Computed values

SevenNet-0 (machine-learned potential) predicts that B3Ca4LiN6 (Im-3m) (remark: without LO-TO splitting) has a highest Γ-point phonon frequency of 1764 cm-1.

HSE06 gives HfInPtRh (F-43m) a DOS within ~0.2 eV of E_F of 0.434 states/eV per atom and a Fermi velocity averaged over the Fermi surface of 6.677 10⁵ m/s.